five-coordinate site of α-AlF3(01-12), ligand transfer F* + Al(C2H5)3 → C2H5* + AlF(C2H5)2, which hands C2H5 to a top Al atom (originally bonded to 5 F), lateral cell area of 1.92 nm² by r2SCAN+rVV10 (remark: not checked against measurements) -> energy of the most strongly bound state found relative to the separated reactants -2.50 eV
HfF4(100), ligand transfer F* + SiCl3(CH3) → Cl* + SiFCl2(CH3), which hands Cl to a top Hf atom (originally bonded to 6 F), 1.52 nm² cell by HSE06-D3(BJ)//r2SCAN+rVV10 (remark: not checked against measurements) -> energy of the most strongly bound state found relative to the separated reactants -1.16 eV, E(separated products) − E(most strongly bound state found) 0.89 eV
β-ZrF4 (-111) facet, ligand transfer F* + Al(C2H5)3 → C2H5* + AlF(C2H5)2, which hands C2H5 to a top Zr atom (originally bonded to 6 F), lateral cell area of 1.80 nm² by RPBE//r2SCAN+rVV10 (remark: not checked against measurements) -> energy of the most strongly bound state found relative to the separated reactants 0.31 eV, E(separated products) − E(most strongly bound state found) 0.12 eV
amorphous GaF3, ligand transfer F* + SiHCl(CH3)2 → Cl* + SiHF(CH3)2, which hands Cl to a top Ga atom (originally bonded to 5 F), 1.39 nm² cell by RPBE//r2SCAN+rVV10 (remark: not checked against measurements; one site of one small amorphous model) -> energy of the most strongly bound state found relative to the separated reactants -0.51 eV, E(separated products) − E(most strongly bound state found) -0.15 eV